1. Ba6AuInN2 (P21/m): DFT-r2SCAN net moment 0.1 μB per atom